amorphous InGaZnO4 of low density (4.75 g/cm³), defect-free, quenched sample 4 by HSE06 ΔSCF on r2SCAN geometries (remark: such values missed their lab check; a learned potential made the glass) -> change in the mean O 1s − In 3d binding energy difference relative to crystalline In$_{2}$O$_{3}$ 0.04 eV, offset of the mean oxygen 1s minus gallium 2p binding-energy difference from the crystalline beta-Ga$_{2}$O$_{3}$ value -0.14 eV, change in the mean O 1s − Zn 2p binding energy difference relative to crystalline ZnO -0.22 eV